First-principles data

amorphous In-Ga oxide (In:Ga = 2:1), O atom (neighbours Ga at 1.97 Å (which has 5 O), In at 2.17 Å (6 O), Ga at 2.18 Å (5 O), In at 2.19 Å (7 O)), defect-free, quenched sample 5, 1 eV broadening, energy scale calibrated to ZnO's measured peak / r2SCAN with half a core hole (remark: such values missed their lab check; a learned potential made the glass) / onset of the O K-edge absorption (where the cross-section reaches 0.25 Mb) 531.73 eV / centroid of the O K-edge absorption (over 528 to 548 eV) 538.82 eV / peak energy of the O K-edge absorption (1st of 4 peaks) 533.6 eV / peak energy of the O K-edge absorption (2nd of 4 peaks) 536.5 eV / peak energy of the O K-edge absorption (3rd of 4 peaks) 538.7 eV / peak energy of the O K-edge absorption (4th of 4 peaks) 541.2 eV